compound & symmetry & case & theory & bulk modulus B$_0$ [GPa] \\
\hline
Sr$_2$RuC$_{18}$H$_{18}$Cl$_6$ & P$\bar{3}$ & - & r2SCAN+rVV10 & 47 \\
Cu$_4$Sr$_3$O$_8$ & Ibam & - & r2SCAN+U & 96 \\
MgEuSr$_2$Si$_2$O$_8$ & P$\bar{3}$ & - & DFT (r2SCAN) & 108 \\
CaZr2Ge2O6(BO3)2 & R-3 & - & DFT (r2SCAN) & 160 \\
Au$_3$GdO$_6$ & P$\bar{3}$m1 & - & DFT (r2SCAN) & 103 \\
Zr$_6$Al$_2$MgN$_9$ & R3m & - & DFT (r2SCAN) & 226 \\
WTl$_4$O$_5$ & P1 & no spin & r2SCAN+rVV10 & 19 \\
Mn$_4$RbO$_8$ & C2/m & - & DFT (r2SCAN) & 53 \\
Sn$_4$Hf$_2$Ca & I4/mmm & - & DFT (r2SCAN) & 75 \\
BaSe$_2$ (barium diselenide) & I4/mcm & - & r2SCAN+rVV10 & 42 \\
SnTiRu$_2$ & P6$_3$/mmc & - & r2SCAN+rVV10 & 189 \\
CuLi$_2$Si & F$\bar{4}$3m & - & DFT (r2SCAN) & 74 \\
NbZnMgLaN$_4$ & P3$_1$ & - & DFT (r2SCAN) & 91 \\
WNb$_3$ & Immm & - & DFT (r2SCAN) & 202 \\
TiScB$_4$ & Pmmm & - & DFT (r2SCAN) & 225 \\
IrSi$_2$ & Fm$\bar{3}$m & - & DFT (r2SCAN) & 201 \\
MoKSbO$_5$ & P2$_1$/c & - & r2SCAN+rVV10 & 31 \\
HfMg$_6$N$_2$ & P$\bar{3}$m1 & - & DFT (r2SCAN) & 70 \\
Ni3In2Se2 & R-3m & - & DFT (r2SCAN) & 80 \\
Ni$_2$V$_3$SiO & Fd$\bar{3}$m & - & DFT (r2SCAN) & 202 \\
Sc2HfC2 & P-3m1 & - & r2SCAN+D4 & 113 \\
BeZnS$_2$ & P$\bar{4}$m2 & - & DFT (r2SCAN) & 87 \\
AlIn$_7$P$_8$ & F$\bar{4}$3m & - & r2SCAN+rVV10 & 73 \\
Mg$_2$Li$_3$Si$_5$ & P4/mmm & - & DFT (r2SCAN) & 58 \\